Formula; Space group; Theory; Result
In3Ti2Hf; P-3m1, no. 164; PET-OMat-S (machine-learned potential); "c44 20.60 GPa; ν_VRH 0.407; longitudinal sound speed in the polycrystalline material 3.619 km/s; transverse sound velocity vt of the polycrystalline aggregate 1.432 km/s; Debye temperature from elastic wave velocities 176.6 K"
Li5PTe; P4/mmm, no. 123; MACE-MPA-0 (machine-learned potential); "c44 42.75 GPa; ν_VRH 0.224; longitudinal sound speed in the polycrystalline material 5.362 km/s; transverse sound velocity vt of the polycrystalline aggregate 3.199 km/s; Debye temperature from elastic wave velocities 407.3 K"
Zr2CAs; R3m, no. 160; PET-MAD-S 1.6 (machine-learned potential); "c44 116.3 GPa; ν_VRH 0.228; longitudinal sound speed in the polycrystalline material 6.431 km/s; transverse sound velocity vt of the polycrystalline aggregate 3.819 km/s; Debye temperature from elastic wave velocities 495.5 K"
Be2CdS3; I-4m2, no. 119; PET-OMAD-S (machine-learned potential); "c44 44.85 GPa; ν_VRH 0.293; longitudinal sound speed in the polycrystalline material 5.976 km/s; transverse sound velocity vt of the polycrystalline aggregate 3.235 km/s; Debye temperature from elastic wave velocities 416.4 K"
ZnGa2SnN4; I-42m; PET-MAD-S 1.6+D3(BJ) (machine-learned potential); "c44 133.4 GPa; ν_VRH 0.279; longitudinal sound speed in the polycrystalline material 6.708 km/s; transverse sound velocity vt of the polycrystalline aggregate 3.713 km/s; Debye temperature from elastic wave velocities 534.3 K"
Bi3Mg4K; P4/mmm, no. 123; PET-MAD-S 1.6+D3(BJ) (machine-learned potential); "c44 6.18 GPa; ν_VRH 0.269"
Al5P2As3; I-4m2; PET-OMat-S (machine-learned potential); "c44 53.73 GPa; ν_VRH 0.259; empirical-model Hv 6.303 GPa; longitudinal sound speed in the polycrystalline material 6.415 km/s; transverse sound velocity vt of the polycrystalline aggregate 3.657 km/s; Debye temperature from elastic wave velocities 429.1 K"
ThOHI; R-3m, no. 166; SevenNet-0+D3(BJ) (machine-learned potential); "c44 6.16 GPa; ν_VRH 0.321"
PdHfGe2; P4/mmm, no. 123; HSE06; c44 24.42 GPa
Rb4SSe; P4/mmm; PET-MAD-S 1.6 (machine-learned potential); "c44 5.96 GPa; ν_VRH 0.305; longitudinal sound speed in the polycrystalline material 2.901 km/s; transverse sound velocity vt of the polycrystalline aggregate 1.536 km/s; Debye temperature from elastic wave velocities 148.2 K"
CuRbCs4O2S; P4/mmm, no. 123; MACE-MPA-0 (machine-learned potential); "c44 3.87 GPa; ν_VRH 0.338; longitudinal sound speed in the polycrystalline material 2.894 km/s; transverse sound velocity vt of the polycrystalline aggregate 1.431 km/s; Debye temperature from elastic wave velocities 145.7 K"
Hg7S5Se2; R3m; PET-OMAD-S (machine-learned potential); "c44 11.57 GPa; ν_VRH 0.386; longitudinal sound speed in the polycrystalline material 3.057 km/s; transverse sound velocity vt of the polycrystalline aggregate 1.317 km/s; Debye temperature from elastic wave velocities 149.0 K"
La3P2S; P-3m1, no. 164; MACE-MPA-0 (machine-learned potential); "c44 54.06 GPa; ν_VRH 0.251; longitudinal sound speed in the polycrystalline material 5.033 km/s; transverse sound velocity vt of the polycrystalline aggregate 2.902 km/s; Debye temperature from elastic wave velocities 319.7 K"
V2TiTa3C6; P4mm, no. 99; PET-OMat-S (machine-learned potential); "c44 151.2 GPa; ν_VRH 0.241; longitudinal sound speed in the polycrystalline material 7.268 km/s; transverse sound velocity vt of the polycrystalline aggregate 4.244 km/s; Debye temperature from elastic wave velocities 641.2 K"
InTlCuAgTe4; I-4, no. 82; LDA; "c44 23.62 GPa; ν_VRH 0.349; longitudinal sound speed in the polycrystalline material 3.280 km/s; transverse sound velocity vt of the polycrystalline aggregate 1.579 km/s; Debye temperature from elastic wave velocities 167.6 K"
W5V3; P4/mmm, no. 123; MACE-MPA-0 (machine-learned potential); "c44 76.98 GPa; ν_VRH 0.356; longitudinal sound speed in the polycrystalline material 5.463 km/s; transverse sound velocity vt of the polycrystalline aggregate 2.580 km/s; Debye temperature from elastic wave velocities 349.4 K"